First-principles data

Ca2PtGa3 [No. 194] by r2SCAN -> mean Bader effective charge Q_B of Ca 1.33 e, mean Bader effective charge Q_B of Pt -1.61 e, mean Bader effective charge Q_B of Ga -0.35 e
CaY2SnO6 [No. 146] by r2SCAN -> mean Bader effective charge Q_B of Ca 1.57 e, mean Bader effective charge Q_B of Y 2.23 e, mean Bader effective charge Q_B of Sn 2.51 e, mean Bader effective charge Q_B of O -1.43 e